Calculated properties

At the r2SCAN meta-GGA level, Ca$_3$PdSi$_3$ (C2/m) shows a Ca 3d partial density of states at the Fermi level per eV per Ca atom of 0.24, a Pd 4d partial density of states at the Fermi level per eV per Pd atom of 0.26 and a Si 3p partial density of states at the Fermi level per eV per Si atom of 0.34.
According to r2SCAN meta-GGA, Ti2Si (Pnma) has a Bader volume averaged over Ti sites of 11.8 Å³ and a Bader volume averaged over Si sites of 22.0 Å³.
At the r2SCAN meta-GGA level, Cs$_3$Ba(AsO$_4$)$_2$ (C2/m) shows a Bader volume averaged over Cs sites of 34.9 Å³, a Bader volume averaged over Ba sites of 24.2 Å³, a Bader volume averaged over As sites of 8.0 Å³ and a Bader volume averaged over O sites of 17.8 Å³.
At the r2SCAN meta-GGA level, V$_6$MnFe (Pm$\bar{3}$) shows a local magnetic moment on V of -0.34 μB, a local magnetic moment on Mn of 2.51 μB and a local magnetic moment on Fe of 1.93 μB.